Formula & Symmetry & Case & Functional & Remark & Result \\
\hline
ClOTl & Pmmn & - & HSE06 with spin-orbit coupling & - & ΔE$_g$ (smallest vertical gap minus band gap, HSE06 with SOC) 0.31 eV; spin–orbit lowering of the HSE06 gap E$_g$ 0.00 eV \\
Ga3Al2SbAs4 & Cm & - & r2SCAN & - & crystallographic density D$_x$ 4.75 g/cm3; energy above the convex hull of competing phases 19 meV atom⁻¹; cohesive energy E$_c$ 3.43 eV/atom \\
layered CrLiO$_2$ & R$\bar{3}$m & - & a learned potential, quasi-harmonic to first order, on a structure that the potential relaxed and DFT didn't & - & average linear thermal expansion coefficient at room temperature (machine-learning potential) 12.7 10⁻⁶/K; thermodynamic Grüneisen parameter at room temperature computed with a machine-learned interatomic potential 1.43; thermal pressure coefficient at room temperature from a machine-learning potential 5.01 MPa/K; a-axis CTE at room temperature (MLIP) 9.2 10⁻⁶/K; linear thermal expansion coefficient along the b axis at room temperature from a machine-learned potential 9.2 10⁻⁶/K; α$_c$ (300 K, MLIP) 19.7 10⁻⁶/K \\
ThBeGe (thorium beryllium germanide) & P6$_3$/mmc & wavelength: 633, thickness: 10 & r2SCAN+rVV10, for the best-conducting or the mean polarisation & - & lowest plasmon energy for the most conductive or the average polarisation 15.70 eV \\
B$_3$LiNa$_2$O$_6$ & C2/c & - & r2SCAN & - & net spin moment 0.00 μB/atom \\
La3Ir4Zn4 & I-43m & - & PBE & - & net spin moment 0.00 μB/atom \\
Ba$_2$HfSnO$_6$ (barium hafnium tin oxide) & Fm$\bar{3}$m & - & PBEsol & - & ΔH$_f$ -2.88 eV/atom \\
TaCrH3 & P4/nmm & - & r2SCAN & - & ΔH$_f$ -0.05 eV/atom \\
CaMg$_2$Pd intermetallic & Cmcm & - & r2SCAN & - & crystallographic density D$_x$ 3.51 g/cm3; energy above the convex hull of competing phases -9 meV atom⁻¹; cohesive energy E$_c$ 2.88 eV/atom; density of states at the Fermi level 0.56 per eV per atom \\
Zr$_2$TcIr intermetallic & Fm$\bar{3}$m & - & r2SCAN & - & ΔH$_f$ -0.79 eV/atom \\
La$_4$O$_4$PoSe & P4/mmm & temperature: 300 & Boltzmann equation in PBEsol & - & average lattice thermal conductivity at room temperature from the Boltzmann transport equation (PBEsol) 4.79 W m⁻¹ K⁻¹ \\
CKN & R3m & - & HSE06 & - & optical dielectric constant 2.18; frequency of the lowest Γ-point optical mode 83 cm⁻¹; highest phonon frequency at Γ with the non-analytical term correction 2179 cm⁻¹ \\
HgBr (mercury bromide) & I4/mmm & start: r²SCAN & G0W0@r2SCAN & - & minimum direct gap from r²SCAN-based G₀W₀ 3.89 eV; minimum direct gap minus fundamental gap from G0W0 on top of r2SCAN 0.60 eV \\
GeOS & Cmc2$_1$ & - & r2SCAN+rVV10 & - & net spin moment 0.00 μB/atom \\
MgGaAl & Pnma & wavelength: 633, thickness: 10 & PBE, from the optical spectrum & - & intraband plasma frequency 5.46 eV \\
BaSm$_2$NiO$_5$ (barium samarium nickel oxide) & Immm & - & r2SCAN+U & 4f moments left out & net spin moment 0.00 μB/atom \\